DFT results

Calculations on gaseous RuOCl (name: chlorooxoruthenium) with ωB97M-V//ωB97X-D3(BJ) (remark: not checked against measurements) yield a vertical electron detachment energy of the anion of 3.06 eV.
With ωB97M-V//ωB97X-D3(BJ), we obtain for gaseous SiF4(NHMe2) (name: (dimethylamine)tetrafluorosilicon) (remark: not checked against measurements; the ion is at best metastable) an anion VDE (anion is a weakly bound complex of fragments) of 2.54 eV.
Calculations on gaseous MnMe (name: methylmanganese) with B2GP-PLYP-D3(BJ)//ωB97X-D3(BJ) (remark: not checked against measurements) yield a vertical electron detachment energy of the anion of 0.78 eV.
With r2SCAN-D4//ωB97X-D3(BJ), we obtain for gaseous GaMe3(NH3) (name: amminetrimethylgallium) (remark: not checked against measurements; the ion is at best metastable) an anion VDE (anion is a weakly bound complex of fragments) of 0.90 eV.
Calculations on gaseous FeF (name: iron monofluoride) with CCSD(T)//ωB97X-D3(BJ) (remark: not checked against measurements) yield a vertical electron detachment energy of the anion of 1.48 eV.
Calculations on gaseous TaMe4 (name: tetramethyltantalum) with PBE0-D3(BJ)//ωB97X-D3(BJ) (remark: not checked against measurements) yield a vertical electron detachment energy of the anion of 0.46 eV.
With ωB97M-V//ωB97X-D3(BJ), we obtain for gaseous GeMe3(OCH2CF3) (name: trimethyl(2,2,2-trifluoroethoxy)germane) (remark: not checked against measurements; the ion is at best metastable) a vertical electron detachment energy of the anion of 1.42 eV.
With PBE0-D3(BJ)//ωB97X-D3(BJ), we obtain for gaseous Zr(NEtMe)2 (name: bis(ethylmethylamido)zirconium) (remark: not checked against measurements) a vertical electron detachment energy of the anion of 0.33 eV.
Calculations on gaseous Zn(dmae)2 (name: bis(2-dimethylaminoethoxo)zinc) with B2GP-PLYP-D3(BJ)//ωB97X-D3(BJ) (remark: not checked against measurements; the ion is at best metastable) yield a vertical electron detachment energy of the anion of 0.60 eV.
With PBE0-D3(BJ)//ωB97X-D3(BJ), we obtain for gaseous Zr(OMe)2 (name: dimethoxozirconium) (remark: not checked against measurements) a vertical electron detachment energy of the anion of 0.56 eV.
Calculations on gaseous N2H (name: diazenyl radical) with CCSD(T)//ωB97X-D3(BJ) (remark: not checked against measurements) yield an anion VDE (anion is a weakly bound complex of fragments) of 0.79 eV.
With ωB97M-V//ωB97X-D3(BJ), we obtain for gaseous Rh(C5Me5)(CO) (name: carbonyl(pentamethylcyclopentadienyl)rhodium) (remark: not checked against measurements; spin-contaminated; lacks the spin-orbit correction) a vertical electron detachment energy of the anion of 1.55 eV.
With r2SCAN-D4//ωB97X-D3(BJ), we obtain for gaseous ReO (name: rhenium monoxide) (remark: not checked against measurements) a vertical electron detachment energy of the anion of 1.52 eV.
Calculations on gaseous H2S2 (name: disulfane) with B2GP-PLYP-D3(BJ)//ωB97X-D3(BJ) (remark: not checked against measurements) yield a vertical electron detachment energy of the anion of 2.21 eV.
Calculations on gaseous SiHF3 (name: trifluorosilane) with PBE0-D3(BJ)//ωB97X-D3(BJ) (remark: not checked against measurements; the ion is at best metastable) yield a vertical electron detachment energy of the anion of 1.91 eV.
Calculations on gaseous Ru(dmae) (name: (2-dimethylaminoethoxo)ruthenium) with PBE0-D3(BJ)//ωB97X-D3(BJ) (remark: not checked against measurements; not a one-electron transition, so may not be a spectrum's first strong band) yield a vertical electron detachment energy of the anion of 0.62 eV.
With ωB97M-V//ωB97X-D3(BJ), we obtain for gaseous GaF3(SMe2) (name: (dimethyl sulfide)trifluorogallium) (remark: not checked against measurements; spin-contaminated) an anion VDE (anion is a weakly bound complex of fragments) of 4.93 eV.
Calculations on gaseous Co(OMe) (name: methoxocobalt) with CCSD(T)//ωB97X-D3(BJ) (remark: not checked against measurements) yield a vertical electron detachment energy of the anion of 1.47 eV.
With ωB97M-V//ωB97X-D3(BJ), we obtain for gaseous CuCp(C2H4) (name: (cyclopentadienyl)(ethylene)copper) (remark: not checked against measurements; the ion is at best metastable) a vertical detachment energy of the rearranged negative ion of 0.74 eV.
Calculations on gaseous SiEt2Cl2 (name: dichlorodiethylsilane) with PBE0-D3(BJ)//ωB97X-D3(BJ) (remark: not checked against measurements; the ion is at best metastable) yield a vertical electron detachment energy of the anion of 2.18 eV.
With r2SCAN-D4//ωB97X-D3(BJ), we obtain for gaseous ZrCl(NH2)3 (name: triamidochlorozirconium) (remark: not checked against measurements; the ion is at best metastable) a vertical electron detachment energy of the anion of 0.91 eV.
With PBE0-D3(BJ)//ωB97X-D3(BJ), we obtain for gaseous Y(EtCp) (name: (ethylcyclopentadienyl)yttrium) (remark: not checked against measurements) a vertical electron detachment energy of the anion of 0.58 eV.
With r2SCAN-D4//ωB97X-D3(BJ), we obtain for gaseous Co(CO)(NO)(OH2) (name: aqua(carbonyl)(nitrosyl)cobalt) (remark: not checked against measurements; not a one-electron transition, so may not be a spectrum's first strong band) an anion VDE (anion is a weakly bound complex of fragments) of 2.48 eV.
With ωB97M-V//ωB97X-D3(BJ), we obtain for gaseous InMe3(NH3) (name: amminetrimethylindium) (remark: not checked against measurements; the ion is at best metastable) an anion VDE (anion is a weakly bound complex of fragments) of 1.14 eV.
With r2SCAN-D4//ωB97X-D3(BJ), we obtain for gaseous ZrCl2I (name: dichloroiodozirconium) (remark: not checked against measurements; a ground state's spin is unsure; probably a little low, as the bonds to iodine come out too short) a vertical electron detachment energy of the anion of 1.73 eV.
Calculations on gaseous MoCpF2 (name: (cyclopentadienyl)difluoromolybdenum) with ωB97M-V//ωB97X-D3(BJ) (remark: not checked against measurements) yield a vertical electron detachment energy of the anion of 1.45 eV.
With CCSD(T)//ωB97X-D3(BJ), we obtain for gaseous RuF5 (name: ruthenium pentafluoride) (remark: not checked against measurements; a large triples correction; a ground state's spin is unsure) a vertical electron detachment energy of the anion of 5.47 eV.
With B2GP-PLYP-D3(BJ)//ωB97X-D3(BJ), we obtain for gaseous Ti(NMe2) (name: (dimethylamido)titanium) (remark: not checked against measurements) a vertical electron detachment energy of the anion of 0.70 eV.
Calculations on gaseous Pt(MeCp) (name: (methylcyclopentadienyl)platinum) with r2SCAN-D4//ωB97X-D3(BJ) (remark: not checked against measurements; includes a large, rough spin-orbit shift) yield a vertical detachment energy of the rearranged negative ion of 1.69 eV.
With CCSD(T)//ωB97X-D3(BJ), we obtain for gaseous BCl2(NH2) (name: aminodichloroborane) (remark: not checked against measurements; the ion is at best metastable) a vertical electron detachment energy of the anion of 0.69 eV.
With CCSD(T)//ωB97X-D3(BJ), we obtain for gaseous SiH2=NH (name: silanimine) (remark: not checked against measurements) a vertical electron detachment energy of the anion of 0.99 eV.
With ωB97M-V//ωB97X-D3(BJ), we obtain for gaseous SiF3(NHtBu) (name: (tert-butylamino)trifluorosilane) (remark: not checked against measurements; the ion is at best metastable) a vertical electron detachment energy of the anion of 1.70 eV.